K on W's site in amorphous W64B20N16, mean over sites by DFT-r2SCAN (remark: a learned potential made the glass) => Bader charge of K 0.54 e, volume enclosed by the zero-flux surfaces around K 12.4 Å³, local magnetic moment of K 0 μ_B, shortest interatomic distance from K 2.38 Å
one K atom on substrate-free monolayer 1H-MoSe2 with a Mo-centred vacancy including three of its first-shell Se atoms (cut from the top face), deposited from above, final relaxed position by r2SCAN+rVV10 => Bader charge of K 0.87 e, m_Hirshfeld(K) 0.01 μ_B, M_tot 1 μ_B, shortest K-Se distance 3.41 Å, shortest K-Mo distance 3.69 Å
an extra K atom in amorphous W50Si20N30, relaxed from the largest voids, mean over sites by DFT-r2SCAN (remark: a learned potential made the glass) => QB(K), relaxed site 0.64 e, Bader volume of K at its equilibrium site 13.6 Å³, local moment on the K atom at its resting site 0 μ_B, nearest-neighbor distance of K in the relaxed structure 2.48 Å